Simulation summary

| Crystal | Symmetry | Case | Method | Result |
|---|---|---|---|---|
| chalcopyrite-type CuPN2 | - | indium-on-copper substitution (In_{Cu}), 25% In-doped | r2SCAN | calculated widest gap near the Fermi level 0.547 eV; calculated gap between filled and empty levels 0.378 eV |
| SrPtIn | P213 | (001) surface, 14.0 Å film | r2SCAN+SOC | work function 3.6 eV |
| Rb2CdFCl3 | Immm | (100) surface, 11.1 Å film | PET-MAD-S 1.6 (machine-learned potential) | surface energy 0.3 J/m2 |
| Ba3CaMg(010) surface | Cmcm | 12.1 Å slab | PBEsol | work function 2.4 eV |
| FePd3Au | C2/c | - | EAM (force field) | volume 15 Å³/atom |
| ordered Hf0.8Zr0.2C(001) surface | I4/m | 9.2 Å slab | r2SCAN | mean distance to the nearest neighbour 2.276 Å; distance between the film's outermost nuclei 6.960 Å; shortest distance between two atoms 2.228 Å |
| Co3Si | P6_3/mmc | vanadium-on-cobalt substitution, site fraction 1/18 | r2SCAN | density of states within about 0.4 eV of the Fermi level 0.995 states/eV per atom |
| TiVS2 | P-31m | - | vdW-DF2 | calculated band gap 0.0 eV |